First-principles data

When monoclinic Ag₂CdSiSe₂S₂ (C2, monoclinic) is calculated with vdW-DF-cx, the formation energy is -0.4 eV per atom.
When monoclinic ZrTa₅C₆ (C2/m, monoclinic) is calculated with r2SCAN, the plasma energy ħω_p (r2SCAN) is 6.87 eV, the line resistivity at 8 nm linewidth and 300 K (square cross-section, r2SCAN) is 33.1 uOhm cm, the electrical resistivity due to phonon scattering at 77 K, calculated with Ziman's formula and the r2SCAN functional is 3.31 uOhm cm, the Drude mean free time of electrons at room temperature from the r2SCAN functional is 4.7 fs, the temperature coefficient of the phonon-limited resistivity at room temperature in r2SCAN is 0.404 % per K and the r2SCAN electrical resistivity anisotropy ratio (max/min) is 1.12.
We ran r2SCAN, at 300 K with vibrations on cubic Fe₃Co₄Al (Im3̄m, cubic) and found that its r2SCAN volume at room temperature including vibrational effects is 11.54 A^3/atom.
We ran r2SCAN on monoclinic LiHf₃Si₃ (C2/m, monoclinic) and found that its magnetic moment is 0.0 Bohr magnetons per atom.
When Zr6IrSb2 (P-62m) is calculated with r2SCAN, the formation energy is -0.8 eV per atom.
When orthorhombic LaSc₂S₄ (Cmcm, orthorhombic) is calculated with r2SCAN, the density is 3.98 g/cm^3, the decomposition energy ΔEd (compound minus competing phases) is 3 meV atom⁻¹, the E_coh is 5.73 eV per atom and the density of states at the Fermi energy is 0.33 per eV per atom.
When cubic GdZnGa₃ (Pm3̄m, cubic) is calculated with r2SCAN+rVV10, the average volume per atom is 18 A^3/atom.
In experiments on LuPO4 (I41/amd), the band gap is 8.27 eV (approximate value). When xenotime-type LuPO₄ is calculated with r2SCAN, the calculated band gap Eg is 6.8 eV.
When orthorhombic Tb₂SnS₅ (Pbam, orthorhombic) is calculated with Boltzmann equation in r2SCAN, the coherence fraction κC/(κP + κC) at room temperature from r2SCAN BTE calculations is 5.90 %, the anisotropy factor κ_lat(max)/κ_lat(min) at room temperature from the BTE with the r2SCAN meta-GGA is 1.82, the lowest directional κL at room temperature (r2SCAN, phonon BTE) is 2.61 W/m-K, the mean fractional phonon linewidth at room temperature from r²SCAN Boltzmann transport calculations is 1.85 %, the r2SCAN BTE lattice thermal conductivity at room temperature, averaged over x, y and z is 3.65 W/m-K and the average lattice thermal conductivity at room temperature for a grain size of 20 nm (r2SCAN) is 1.7 W/m-K.
We ran HSE06 on monoclinic Cs₄Ti₃S₁₄ (C2/c, monoclinic) and found that its calculated lowest direct bandgap is 2.28 eV.
We ran HSE06+D3 on rhombohedral CdGa₄P₄S (R3m, rhombohedral) and found that its calculated lowest direct bandgap is 2.47 eV, its density is 4.43 g/cm^3 and its decomposition energy ΔEd (compound minus competing phases) is 20 meV atom⁻¹.
When triclinic Sc₅MoN₆ (P1̄, triclinic) is calculated with r2SCAN, the magnetic moment is 0.0 Bohr magnetons per atom.